Q: What does hybrid DFT (HSE06) give for the (100) surface of PdCrO4 [I41md] (9.5 Å film) (remark: doubtful: it includes the strain energy of another functional's geometry)?
A: The surface energy is 0.9 J m⁻².

Q: What does hybrid DFT (HSE06) give for a (010)-oriented surface of AlAgS<sub>2</sub> [#33] (7.9 Å film)?
A: The surface energy is 0.5 J m⁻².

Q: What does PET-OMat-S (machine-learned potential) give for a (11-20)-oriented surface of Al<sub>2</sub>Co<sub>2</sub>Ti [#160] (8.2 Å film) (remark: doubtful: the cells may differ in a second way, such as a distortion that only some of them made, so their differences needn't come from the stated change)?
A: The surface energy is 1.4 J m⁻².

Task: estimate the DFT (r2SCAN) result for the (100) surface of IrPt [P4/nmm] (6.8 Å film).
Answer: surface energy 2.6 J m⁻²

Task: estimate the PET-MAD-S 1.6 (machine-learned potential) result for a (110)-oriented surface of Ag<sub>3</sub>RuSc<sub>4</sub> [#123] (9.2 Å film).
Answer: surface energy 1.4 J m⁻²

Q: What does hybrid DFT (HSE06) give for a (010)-oriented surface of PdCsBr<sub>3</sub> [#12] (16.1 Å film)?
A: The surface energy is 0.0 J m⁻².

Task: estimate the PET-OMat-S (machine-learned potential) result for a (100)-oriented surface of Cr<sub>2</sub>GdSi<sub>2</sub> [#139] (7.6 Å film).
Answer: surface energy 2.0 J m⁻²

Task: estimate the MACE-MPA-0 (machine-learned potential) result for the (010) surface of TaPt5 [Cmmm] (11.8 Å film).
Answer: surface energy 1.5 J m⁻²